Simulation summary

| Compound | System | Theory | Remark | Energy of the reaction end point, taking the isolated charge-neutral passivated site plus HF(g) as zero [eV] |
|---|---|---|---|---|
| a Ga dangling bond (backed by two As and one O) near the interface of Al2O3 on Ga-terminated GaAs(001) | 0.8 Å into the GaAs from interface 1, the upper cation-terminated (001) face of GaAs against Al2O3, total charge 0, reaction: Ga-H + HF → Ga-F + H2 | RPBE | one path at one site in one model; the products have a lower arrangement; not checked against measurements | 0.21 |